First-principles data

We ran r²SCAN+rVV10 on an unsupported (111) nanosheet comprising 5 cationic layers of m-ZrO2 (P21/c) (at +1.5% biaxial strain, bare) (remark: not checked against measurements) and found that its average cation Bader charge in cation layer 1 from the surface (averaged over both surfaces) is 2.63 e, its average cation Bader charge in cation layer 2 from the surface (averaged over both surfaces) is 2.67 e and its average cation Bader charge in cation layer 3 from the surface (averaged over both surfaces) is 2.67 e.

When a freestanding (010)-oriented antipolar Pbca HfO2 thin film with a thickness of 6 cation layers (indexed on a 10.0 × 5.2 × 5.0 Å cell, at +1.5% biaxial strain, bare) is calculated with r²SCAN+rVV10 (remark: not checked against measurements), the average cation Bader charge in cation layer 1 from the surface (averaged over both surfaces) is 2.57 e, the average cation Bader charge in cation layer 2 from the surface (averaged over both surfaces) is 2.64 e and the average cation Bader charge in cation layer 3 from the surface (averaged over both surfaces) is 2.66 e.